{"compound": "the aqueous cleavage of the Si-O bond of Si(OH)3-OGe(OH)3 (a cluster model of SiGe's oxide) by HF with H3PO4", "system": "3 further explicit waters, etchant at 1 mol/L, its parts already together, associative path", "method": "ωB97M-V/SMD//B3LYP-D4", "remark": "this method missed its lab check; the change with temperature is unreliable", "ΔG‡ at 80 °C (maximum rise in G from the reactants or any prior minimum) [kJ mol⁻¹]": 73.6, "log10(k_Eyring/s⁻¹) per bond at 80 °C with 1 mol/L pre-associated etchant": 2.0, "ΔG‡ at 160 °C (maximum rise in G from the reactants or any prior minimum) [kJ mol⁻¹]": 94.5, "log10(k_Eyring/s⁻¹) per bond at 160 °C with 1 mol/L pre-associated etchant": 1.6}
{"compound": "Zr–O bond cleavage in Zr(OH)3-OZr(OH)3 (a cluster model of ZrO2) by HF2⁻ in aqueous solution", "system": "no further explicit waters, etchant at 1 mol/L, a path on which the metal first binds the new group", "method": "ωB97M-V/SMD//B3LYP-D4", "remark": "this method missed its lab check; the change with temperature is unreliable; the metal has fewer neighbors than in many solids, so may react far more easily than its film; the metal may hold too few waters; with so few waters the barrier may be far off; ωB97M-V's barriers on metals are below measured ones; forms with a further bridge, which can be much lower, were left out", "ΔG‡ at 80 °C (maximum rise in G from the reactants or any prior minimum) [kJ mol⁻¹]": 69.2, "decadic logarithm of the Eyring–Polanyi rate per bond in s⁻¹ at 80 °C with etchant at 1 mol dm⁻³": 2.6}
{"compound": "the aqueous cleavage of the Si-O bond of Si(OH)3-OSO2OH (a cluster model of SiO2 in sulfuric acid) by H3PO4 with H3O⁺", "system": "3 further explicit waters, etchant at 1 mol/L, its parts already together, associative path", "method": "ωB97M-V/SMD//B3LYP-D4", "remark": "this method missed its lab check; the change with temperature is unreliable", "ΔG‡ at 80 °C (maximum rise in G from the reactants or any prior minimum) [kJ mol⁻¹]": 41.9, "log10(k_Eyring/s⁻¹) per bond at 80 °C with 1 mol/L pre-associated etchant": 6.7, "ΔG‡ at 160 °C (maximum rise in G from the reactants or any prior minimum) [kJ mol⁻¹]": 59.6, "log10(k_Eyring/s⁻¹) per bond at 160 °C with 1 mol/L pre-associated etchant": 5.8}
{"compound": "Si–Ge bond cleavage in SiH2(GeH3)-GeH3 (a cluster model of SiGe) by OH⁻ in aqueous solution", "system": "4 further explicit waters, etchant at 1 mol/L, associative path", "method": "ωB97M-V/SMD//B3LYP-D4", "remark": "this method missed its lab check; the change with temperature is unreliable; ωB97M-V's barriers for Ge and SiGe are far above those from measured etch rates", "ΔG‡ at 80 °C (maximum rise in G from the reactants or any prior minimum) [kJ mol⁻¹]": 61.5, "decadic logarithm of the Eyring–Polanyi rate per bond in s⁻¹ at 80 °C with etchant at 1 mol dm⁻³": 3.8}
{"compound": "aqueous reaction Si(CH3)3-OH + H2O (Si–O cleavage, low-k organosilicate cluster model)", "system": "3 further explicit waters, in pure water, direct path with no adduct", "method": "ωB97M-V/SMD//B3LYP-D4", "remark": "this method missed its lab check; the change with temperature is unreliable", "ΔG‡ at 80 °C (maximum rise in G from the reactants or any prior minimum) [kJ mol⁻¹]": 164.9, "base-10 logarithm of the per-bond Eyring rate (s⁻¹) in neat water at 80 °C": -11.5, "ΔG‡ at 160 °C (maximum rise in G from the reactants or any prior minimum) [kJ mol⁻¹]": 179.1, "base-10 logarithm of the per-bond Eyring rate (s⁻¹) in neat water at 160 °C": -8.6}
{"compound": "Hf silicate Hf-O scission by HF2⁻ (Hf(OSiH3)2(OH)-OSiH3 cluster, aqueous phase)", "system": "3 further explicit waters, etchant at 1 mol/L, a path on which the metal first binds the new group", "method": "ωB97M-V/SMD//B3LYP-D4", "remark": "this method missed its lab check; the change with temperature is unreliable; the metal has fewer neighbors than in many solids, so may react far more easily than its film; the metal may hold too few waters; ωB97M-V's barriers on metals are below measured ones; forms with a further bridge, which can be much lower, were left out", "ΔG‡ at 80 °C (maximum rise in G from the reactants or any prior minimum) [kJ mol⁻¹]": 64.2, "decadic logarithm of the Eyring–Polanyi rate per bond in s⁻¹ at 80 °C with etchant at 1 mol dm⁻³": 3.4}
{"compound": "Si–N bond cleavage in SiF3-NHSi(CH3)3 (a cluster model of SiCN) by OH⁻ in aqueous solution", "system": "3 further explicit waters, etchant at 1 mol/L, associative path", "method": "ωB97M-V/SMD//B3LYP-D4", "remark": "this method missed its lab check; the change with temperature is unreliable; another path, with a much lower barrier, may be taken instead; ωB97M-V's Si-N barriers are far below those from measured etch rates", "ΔG‡ at 80 °C (maximum rise in G from the reactants or any prior minimum) [kJ mol⁻¹]": 53.3, "decadic logarithm of the Eyring–Polanyi rate per bond in s⁻¹ at 80 °C with etchant at 1 mol dm⁻³": 5.0}
{"compound": "cleavage by aqueous HF of the Zr–N bond in a ZrF3-NH2 cluster modeling the oxidized surface of zirconium nitride", "system": "3 further explicit waters, etchant at 1 mol/L, a path on which the metal first binds the new group", "method": "ωB97M-V/SMD//B3LYP-D4", "remark": "this method missed its lab check; the change with temperature is unreliable; the metal has fewer neighbors than in many solids, so may react far more easily than its film; the metal may hold too few waters; ωB97M-V's barriers on metals are below measured ones", "ΔG‡ at 80 °C (maximum rise in G from the reactants or any prior minimum) [kJ mol⁻¹]": 42.5, "decadic logarithm of the Eyring–Polanyi rate per bond in s⁻¹ at 80 °C with etchant at 1 mol dm⁻³": 6.6}
{"compound": "the aqueous cleavage of the Si-O bond of Si(OH)2F-OSi(OH)3 (a cluster model of SiO2) by acid hydrolysis with H3O⁺", "system": "6 further explicit waters, etchant at 1 mol/L, associative path", "method": "ωB97M-V/SMD//B3LYP-D4", "remark": "this method missed its lab check; the change with temperature is unreliable; probably too high, as the hydronium must stay beside the bond", "ΔG‡ at 80 °C (maximum rise in G from the reactants or any prior minimum) [kJ mol⁻¹]": 69.3, "decadic logarithm of the Eyring–Polanyi rate per bond in s⁻¹ at 80 °C with etchant at 1 mol dm⁻³": 2.6, "ΔG‡ at 160 °C (maximum rise in G from the reactants or any prior minimum) [kJ mol⁻¹]": 89.5, "decadic logarithm of the Eyring–Polanyi rate per bond in s⁻¹ at 160 °C with etchant at 1 mol dm⁻³": 2.2}
{"compound": "aqueous Si-O scission with H3PO4 as the etching species (Si(OSiH3)F2-OSiH3 cluster for SiO2)", "system": "1 further explicit water, etchant at 1 mol/L, associative path", "method": "ωB97M-V/SMD//B3LYP-D4", "remark": "this method missed its lab check; the change with temperature is unreliable", "ΔG‡ at 80 °C (maximum rise in G from the reactants or any prior minimum) [kJ mol⁻¹]": 67.0, "decadic logarithm of the Eyring–Polanyi rate per bond in s⁻¹ at 80 °C with etchant at 1 mol dm⁻³": 3.0, "ΔG‡ at 160 °C (maximum rise in G from the reactants or any prior minimum) [kJ mol⁻¹]": 83.5, "decadic logarithm of the Eyring–Polanyi rate per bond in s⁻¹ at 160 °C with etchant at 1 mol dm⁻³": 2.9}
{"compound": "aqueous cleavage of the Si-P bond of SiF3-PH2 (a cluster model of phosphorus-doped silicon) by F⁻", "system": "3 further explicit waters, etchant at 1 mol/L, associative path", "method": "ωB97M-V/SMD//B3LYP-D4", "remark": "this method missed its lab check; the change with temperature is unreliable", "ΔG‡ at 80 °C (maximum rise in G from the reactants or any prior minimum) [kJ mol⁻¹]": 61.9, "decadic logarithm of the Eyring–Polanyi rate per bond in s⁻¹ at 80 °C with etchant at 1 mol dm⁻³": 3.7}
{"compound": "the aqueous cleavage of the Si-Si bond of SiF2-Si on an edge of a ten-atom cage cut from silicon and capped with H, as on a (100) face (a cluster model of silicon) by F⁻ with NH4⁺", "system": "3 further explicit waters, etchant at 1 mol/L, its parts already together, associative path", "method": "ωB97M-V/SMD//B3LYP-D4", "remark": "this method missed its lab check; the change with temperature is unreliable", "ΔG‡ at 80 °C (maximum rise in G from the reactants or any prior minimum) [kJ mol⁻¹]": 48.4, "log10(k_Eyring/s⁻¹) per bond at 80 °C with 1 mol/L pre-associated etchant": 5.7}
{"compound": "aqueous Si-O scission with H3PO4 as the etching species (Si(OH)2F-OSi(OH)3 cluster for SiO2)", "system": "6 further explicit waters, etchant at 1 mol/L, associative path", "method": "ωB97M-V/SMD//B3LYP-D4", "remark": "this method missed its lab check; the change with temperature is unreliable", "ΔG‡ at 80 °C (maximum rise in G from the reactants or any prior minimum) [kJ mol⁻¹]": 72.0, "decadic logarithm of the Eyring–Polanyi rate per bond in s⁻¹ at 80 °C with etchant at 1 mol dm⁻³": 2.2, "ΔG‡ at 160 °C (maximum rise in G from the reactants or any prior minimum) [kJ mol⁻¹]": 93.5, "decadic logarithm of the Eyring–Polanyi rate per bond in s⁻¹ at 160 °C with etchant at 1 mol dm⁻³": 1.7}